First-principles data

compound; symmetry; system; theory; result; experiment
MoTiTe4; #123; +0.75% biaxial strain in the (001) plane; DFT-PBEsol; "lattice parameter a 4.774 Å; cell parameter along the c axis 6.599 Å; density ρ 7.224 g/cm³; mean NN distance 2.891 Å; shortest bond length from Ti to its first coordination sphere 2.918 Å; longest Ti–neighbour distance in the first coordination sphere 2.918 Å"; -
EuFe4Co5Ge4; I4/mcm; -; PBE+U; "lattice parameter a 8.083 Å; cell parameter along the c axis 11.78 Å"; -
MgSn2O5; #63; at 5 GPa; DFT-PBEsol; "lattice parameter a 3.914 Å; lattice constant b 10.27 Å; cell parameter along the c axis 10.10 Å; density ρ 5.593 g/cm³; mean NN distance 2.001 Å; average Sn-site bond length (6 nearest neighbors) 2.069 Å"; -
ThOs2B2; #70; +0.5% biaxial strain in the (010) plane; DFT-r2SCAN; "lattice parameter a 6.627 Å; lattice constant b 9.041 Å; cell parameter along the c axis 10.18 Å; density ρ 13.80 g/cm³; mean NN distance 2.255 Å; shortest bond length from B to its first coordination sphere 2.103 Å"; -
MgFeNi4O8; #216; -; PBE+U; lattice parameter a 8.359 Å; -
BiSb3Te6; #6; -2% uniaxial strain along [010]; PBE+D3(BJ); "lattice parameter a 7.502 Å; lattice constant b 4.213 Å; cell parameter along the c axis 10.40 Å; density ρ 6.999 g/cm³; mean NN distance 3.027 Å; shortest bond length from Sb to its first coordination sphere 2.982 Å"; -
InGaZnO4; #160; -2% biaxial strain in the (0001) plane; DFT-PBEsol; "lattice parameter a 3.248 Å; cell parameter along the c axis 26.24 Å; density ρ 6.520 g/cm³; mean NN distance 1.971 Å; shortest bond length from O to its first coordination sphere 1.875 Å; longest O–neighbour distance in the first coordination sphere 2.174 Å"; InGaZnO4 (R-3m): density 6.1 g/cm³ (single crystal, epitaxial film, X-ray reflectivity)
ordered In0.75Al0.25As; #160; -1.6% biaxial strain in the (0001) plane; DFT-PBEsol; "lattice parameter a 4.166 Å; cell parameter along the c axis 41.89 Å; density ρ 5.309 g/cm³; mean NN distance 2.547 Å; shortest bond length from In to its first coordination sphere 2.591 Å; longest In–neighbour distance in the first coordination sphere 2.642 Å"; -
TaWN2; #25; -; DFT-PBEsol; "lattice parameter a 2.862 Å; lattice constant b 2.888 Å; cell parameter along the c axis 4.997 Å; density ρ 15.79 g/cm³; mean NN distance 2.195 Å; shortest bond length from W to its first coordination sphere 2.190 Å"; -
hexagonal Ni2Si; -; at 6 GPa; DFT-r2SCAN; "lattice parameter a 3.844 Å; cell parameter along the c axis 4.873 Å; density ρ 7.747 g/cm³; mean NN distance 2.292 Å; average Si-site bond length (11 nearest neighbors) 2.429 Å"; "Ni2Si (θ (Ni2In type), P63/mmc) at ambient pressure: a = 3.805, c = 4.89 Å; Ni2Si (θ, hexagonal, P63/mmc) at ambient pressure: density 7.88 g/cm³ (X-ray)"
Fe3Co3S8; R-3m; -1.5% biaxial strain in the (0001) plane; DFT-PBE; "lattice parameter a 6.414 Å; cell parameter along the c axis 16.88 Å; density ρ 4.977 g/cm³; mean NN distance 2.153 Å; shortest bond length from S to its first coordination sphere 2.105 Å; longest S–neighbour distance in the first coordination sphere 2.289 Å"; -
Nb3WO8; #12; -0.75% biaxial strain in the (001) plane; DFT-r2SCAN; "lattice parameter a 9.841 Å; lattice constant b 5.620 Å; cell parameter along the c axis 4.995 Å; density ρ 7.100 g/cm³; mean NN distance 1.994 Å; shortest bond length from O to its first coordination sphere 1.950 Å"; -